Zr5Ge4 in Pnma, (101) surface; DFT-r2SCAN; work function φ: 3.99 eV
Cu1 Pd2 Ta1 in Pmmn; DFT-r2SCAN; shear elastic modulus: 73 GPa; Young's modulus: 197 GPa
maricite-type AgMgVO4; DFT-r2SCAN; shear elastic modulus: 43 GPa; Young's modulus: 113 GPa
Br2 O5 Sb4 in P2_1/c; r2SCAN+rVV10; net spin moment: 0.00 μ_B/atom
Cu1 Sb1 Si1 Te1 in R3m; r2SCAN+rVV10; K_0: 64 GPa
Ag1 Sc1 Te2 in P-42_1m; r2SCAN+rVV10; calculated VBM–CBM gap: 0.55 eV
Hg1 Mg1 Se2 in Pmn2_1, neutral mercury vacancy, Hg-rich growth conditions; DFT-r2SCAN; formation energy E_f: 2.21 eV
Ga2 N3 Ti5 (01-15) in R-3m; DFT-r2SCAN; surface energy: 1.89 J/m2